Simulation summary

According to DFT (r2SCAN), a-(Al2O3)0.351(CaO)0.527(GeO2)0.122 (remark: a learned potential made the glass) has an ε(0) of 9.138.
According to DFT (r2SCAN), amorphous Fe81B10Co9 (remark: a learned potential made the glass) has a phonon heat capacity Cv(500 K) in the harmonic approximation of 0.459 J g⁻¹ K⁻¹ and a phonon heat capacity Cv(600 K) in the harmonic approximation of 0.465 J g⁻¹ K⁻¹.
At the r2SCAN+rVV10 level, a-Ge17Te15Se68 (at.%) (remark: a learned potential made the glass) shows a mean Born effective charge (BEC) on germanium atoms of 2.46 e, a mean Born effective charge (BEC) on selenium atoms of -0.77 e and a mean Born effective charge (BEC) on tellurium atoms of 0.72 e.
At the r2SCAN+rVV10 level, a-(Al2O3)0.786(HfO2)0.214 (remark: a learned potential made the glass) shows a ρ of 4.17 g/cm³.
According to r2SCAN+rVV10, amorphous Bi54La26Hf20 oxide (remark: a learned potential made the glass; this method failed its lab check; its conductivities tend to be low) has an Allen-Feldman thermal conductivity at 600 K of 0.630 W/(m K).
At the r2SCAN+rVV10 level, amorphous Ge30Sb10Se60 (remark: a learned potential made the glass) shows a ρ of 4.650 g/cm³, a tensile modulus of 20.182 GPa, an average coordination number of 2.703, a mean bond length of 2.461 Å and a formation energy E_f of -0.181 eV atom⁻¹.
According to r2SCAN+rVV10, a-Ge23As28Se32S17 (at.%) (remark: a learned potential made the glass; this method failed its lab check; its conductivities tend to be low) has an Allen-Feldman thermal conductivity at 100 K of 0.139 W/(m K), an Allen-Feldman thermal conductivity at 150 K of 0.149 W/(m K), an Allen-Feldman thermal conductivity at 200 K of 0.153 W/(m K), an Allen-Feldman thermal conductivity at 250 K of 0.155 W/(m K), an Allen-Feldman thermal conductivity at 400 K of 0.158 W/(m K) and an Allen-Feldman thermal conductivity at 500 K of 0.159 W/(m K).
At the r2SCAN+rVV10 level, a-(Y2O3)0.235(ZnO)0.444(SiO2)0.321 (remark: a learned potential made the glass; this method failed its lab check; its conductivities tend to be low) shows an Allen-Feldman thermal conductivity at 100 K of 0.430 W/(m K), an Allen-Feldman thermal conductivity at 150 K of 0.563 W/(m K), an Allen-Feldman thermal conductivity at 200 K of 0.649 W/(m K), an Allen-Feldman thermal conductivity at 250 K of 0.708 W/(m K), an Allen-Feldman thermal conductivity at 400 K of 0.800 W/(m K) and an Allen-Feldman thermal conductivity at 500 K of 0.829 W/(m K).
At the r2SCAN+rVV10 level, a-Ge44Si23Se33 (at.%) (remark: a learned potential made the glass; this method failed its lab check; its conductivities tend to be low) shows an Allen-Feldman thermal conductivity at 600 K of 0.253 W/(m K).
At the DFT (r2SCAN) level, a-(In2O3)0.429(GeO2)0.371(SnO2)0.2 (remark: a learned potential made the glass) shows an ε(0) of 13.680.
According to r2SCAN+rVV10, amorphous Sn34Ga33In33 oxide (remark: a learned potential made the glass) has a ρ of 6.33 g/cm³.
According to r2SCAN+rVV10, amorphous Zn53Sn34W13 oxide (remark: a learned potential made the glass; this method failed its lab check; its conductivities tend to be low) has an Allen-Feldman thermal conductivity at 600 K of 0.803 W/(m K).
According to r2SCAN+rVV10, a-Hf0.5La0.34Al0.16O1.251N0.333 (remark: a learned potential made the glass; this method failed its lab check; its conductivities tend to be low) has an Allen-Feldman thermal conductivity at 100 K of 0.387 W/(m K), an Allen-Feldman thermal conductivity at 150 K of 0.521 W/(m K), an Allen-Feldman thermal conductivity at 200 K of 0.621 W/(m K), an Allen-Feldman thermal conductivity at 250 K of 0.693 W/(m K), an Allen-Feldman thermal conductivity at 400 K of 0.808 W/(m K) and an Allen-Feldman thermal conductivity at 500 K of 0.844 W/(m K).
According to r2SCAN+rVV10, a-N38Si32H30 (2.261 g/cm3) (remark: a learned potential made the glass) has a Cahill-Pohl lower limit to the thermal conductivity at 300 K of 1.4 W/(m K), a high-temperature limit of the Cahill-Pohl minimum thermal conductivity of 1.9 W/(m K), a longitudinal elastic wave speed of 7.60 km s⁻¹ and a shear-wave velocity VS of 4.46 km s⁻¹.
According to r2SCAN+rVV10, a-(ZnO)0.765(In2O3)0.235 (remark: a learned potential made the glass) has a phonon heat capacity Cv(500 K) in the harmonic approximation of 0.486 J g⁻¹ K⁻¹ and a phonon heat capacity Cv(600 K) in the harmonic approximation of 0.498 J g⁻¹ K⁻¹.
At the r2SCAN+rVV10 level, a-(Al2O3)0.449(ZrO2)0.348(MgO)0.203 (remark: a learned potential made the glass) shows a phonon heat capacity Cv(500 K) in the harmonic approximation of 0.812 J g⁻¹ K⁻¹ and a phonon heat capacity Cv(600 K) in the harmonic approximation of 0.850 J g⁻¹ K⁻¹.